First-principles data

compound	symmetry	method	result
cubic MoTaBa2O6	Fm-3m	r2SCAN+U	volume per atom 13.9 Å³/atom
trigonal ZnRa3Ge2O8	P-3m1	DFT (r2SCAN)	Ge NQCC (absolute value) 33.2 MHz; max. NQR freq. (Ge) 5.54 MHz
Tl2MgBrCl3	Immm	r2SCAN+rVV10	average QTAIM charge of Tl 0.77 e; average QTAIM charge of Mg 1.73 e; average QTAIM charge of Br -0.78 e; average QTAIM charge of Cl -0.83 e
NaNpTiO6	P-31c	DFT (r2SCAN)	nearest-neighbour bond length d(Ti–O) 1.96 Å; nearest-neighbour bond length d(Np–O) 2.01 Å; nearest-neighbour bond length d(Na–O) 2.46 Å
tetragonal Ga4IrRh3	P4/mmm	DFT (r2SCAN)	average QTAIM charge of Rh -0.62 e; average QTAIM charge of Ir -1.02 e; average QTAIM charge of Ga 0.72 e
tetragonal Sn3PtMg4	P4/mmm	DFT (r2SCAN)	volume-normalized absorption cross section of a small nanosphere in water (400–700 nm) 14 μm²/μm³; volume-normalized absorption cross section of a small nanosphere in water (700–1350 nm) 1.4 μm²/μm³
orthorhombic CaSiO3	Imma	r2SCAN shifted to the HSE06 gap	direct optical absorption onset E_onset at 1 μm⁻¹ 6.99 eV; calculated optical absorption onset relative to Eg 1.00 eV; direct optical absorption onset E_onset at 10 μm⁻¹ 8.23 eV; α_dir(589 nm) 0.00 per μm; ideal PCE at 0.5 μm absorber thickness (direct transitions only) 0.0 %
DyNiAl4	Cmcm	DFT (r2SCAN)	nearest-neighbour bond length d(Ni–Al) 2.29 Å; nearest-neighbour Al–Al distance 2.59 Å; nearest-neighbour bond length d(Dy–Al) 2.99 Å